DFT results

Within r2SCAN, Ca5Au4Ga in P4/mmm is found to have an average Bader volume per Ca atom of 14.0 Å^3, an average Bader volume per Au atom of 33.3 Å^3 and an average Bader volume per Ga atom of 33.5 Å^3.
Within r²SCAN + SOC, BaPbMnSe3 in Cmcm is found to have a magnetocrystalline anisotropy coefficient of 0.038 MJ/m³ and a MCA energy of 0.041 meV per magnetic atom.
Within HSE06, C8H24Cl2N2Si4 in P21/c is found to have a calculated minimum direct band gap of 6.24 eV and a calculated SOC-corrected band gap of 6.24 eV.
Co2Ni in Cmcm was studied in r2SCAN, where its resistivity × MFP, worst axis equals 9.31 ×10⁻¹⁶ Ω m² and its transport spin polarisation equals 76 %.
LaPtP in P6_3/mmc was studied in r2SCAN, where its unscreened plasma energy of the conduction electrons equals 2.12 eV, its minimum unscreened plasma energy over polarizations equals 1.45 eV, its lowest plasmon energy equals 14.32 eV, its solar energy absorption of an opaque layer equals 56 %, its T_lum (film thickness 10 nm) equals 37 % and its hyperbolic window width equals 0.00 eV.
Within r²SCAN+rVV10, Rb5GdO4 in Pmmn is found to have a Gd–O nearest-neighbor distance of 2.18 Å and a Rb–O nearest-neighbor distance of 2.78 Å.
Within r2SCAN, Rh2Zn5 in Pbam is found to have an imaginary part of the interband dielectric function at 3 eV of 11 and an imaginary part of the interband dielectric function at 5 eV of 8.8.
Within r2SCAN, Ca2RuRh3Si4 in P-4m2 is found to have a σ_abs/V for a small spherical nanoparticle in water at λ = 400–700 nm of 19 μm²/μm³ and a σ_abs/V for a small spherical nanoparticle in water at λ = 700–1350 nm of 7.6 μm²/μm³.
Within r2SCAN, YAgInSn in Pmmm is found to have a σ_abs/V for a small spherical nanoparticle in water at λ = 400–700 nm of 15 μm²/μm³ and a σ_abs/V for a small spherical nanoparticle in water at λ = 700–1350 nm of 4.3 μm²/μm³.
Within r²SCAN+rVV10, MgSn5Te6 in C2/m is found to have a G-modulus of 28.4 GPa, a Young's modulus (Y) of 70.8 GPa, a Poisson's ratio of 0.25, a density of 6.20 g/cc, a bulk modulus B of 46.7 GPa and a universal elastic anisotropy (AU) of 2.0.
LaZr2Ga2 in I4/mmm was studied in r2SCAN, where its average Bader volume per La atom equals 24.2 Å^3, its average Bader volume per Zr atom equals 20.7 Å^3 and its average Bader volume per Ga atom equals 27.2 Å^3.
Sc3RhGa3Ge2 in P-62m was studied in r2SCAN, where its bulk modulus B equals 111 GPa.
In2GeTe in I-42d was studied in r²SCAN + SOC, where its valence-band spin-splitting energy equals 4 meV, its valence-band spin-splitting coefficient α equals 0.95 eV Å, its spin-orbit-induced spin splitting in the conduction band equals 3 meV and its conduction-band spin-splitting coefficient α equals 0.95 eV Å.
Within r2SCAN, BaCa3Pd8 in P3m1 is found to have a density of states at the Fermi level of 0.26 per eV per atom.
Within r²SCAN+rVV10, C9H13CuN4S4 in P-1 is found to have a ΔE_hull of 241 meV/atom, a cohesive energy of 4.37 eV/atom and a density of 1.83 g/cc.
Within r2SCAN, ZrCu2Cd in Fm-3m (remark: metallic, and in good metals electrons carry most of the heat) is found to have a ratio of bulk modulus to shear modulus of 2.20, a longitudinal sound velocity of 4.88 km/s, a shear sound velocity of 2.60 km/s, an average sound velocity of 2.90 km/s, a Debye temperature θD of 343 K and a minimum lattice contribution to the thermal conductivity of 0.88 W m-1 K-1.
Sc8PTe4S3 in R-3m was studied in r2SCAN, where its R(450 nm) equals 25 %, its R(550 nm) equals 37 %, its R(633 nm) equals 43 % and its R(650 nm) equals 42 %.
Within r2SCAN, Mo3S4 in P-1 is found to have an orbital-resolved DOS at EF for Mo 4d (eV⁻¹ per Mo atom) of 0.50 and an orbital-resolved DOS at EF for S 3p (eV⁻¹ per S atom) of 0.063.
Within HSE06, Ba2SnSe2S2 in P21/m is found to have a calculated minimum direct band gap of 2.61 eV, a calculated SOC-corrected band gap of 2.57 eV and a calculated lowest direct energy gap with spin–orbit effects of 2.57 eV.
Within HSE06, C20H14N2O8 in P-1 is found to have a calculated minimum direct band gap of 2.29 eV and a calculated SOC-corrected band gap of 2.29 eV.
Cs4KHg3F12 in Im-3m was studied in r2SCAN (remark: metallic, and in good metals electrons carry most of the heat), where its ratio of bulk modulus to shear modulus equals 2.95, its longitudinal sound velocity equals 3.31 km/s, its shear sound velocity equals 1.60 km/s, its average sound velocity equals 1.80 km/s, its Debye temperature θD equals 198 K and its minimum lattice contribution to the thermal conductivity equals 0.49 W m-1 K-1.
MgAg2Zn2 in P4/mbm was studied in r2SCAN, where its imaginary part of the interband dielectric function at 0.5 eV equals 31, its imaginary part of the interband dielectric function at 0.75 eV equals 27, its imaginary part of the interband dielectric function at 1 eV equals 41, its imaginary part of the interband dielectric function at 1.25 eV equals 44, its imaginary part of the interband dielectric function at 1.5 eV equals 44 and its imaginary part of the interband dielectric function at 2 eV equals 32.
Within r2SCAN, Zr2Pd3Pt4 in C2/m (remark: metallic, and in good metals electrons carry most of the heat) is found to have a ratio of bulk modulus to shear modulus of 2.70, a longitudinal sound velocity of 4.65 km/s, a shear sound velocity of 2.32 km/s, an average sound velocity of 2.60 km/s, a Debye temperature θD of 306 K and a minimum lattice contribution to the thermal conductivity of 0.81 W m-1 K-1.
Rb2LiRhBr6 in P-3m1 was studied in r²SCAN+rVV10, where its electron effective mass m* equals 1.20 m0.